Calculated properties

rev-vdW-DF2 gives CH2C(O)CHCC(C)CC* → CHC(O)CHCC(C)CC* + H* on Ru(10-11) (remark: this method missed its lab check) a forward barrier Ea,fwd, referenced to the adsorbed reactant of 0.56 eV.
r2SCAN+rVV10//rev-vdW-DF2 predicts that CH3C(O)O* → CH2C(O)O* + H* on Ni(111) (remark: the same calculation in rev-vdW-DF2 missed its lab check) has a forward barrier Ea,fwd, referenced to the adsorbed reactant of 1.25 eV.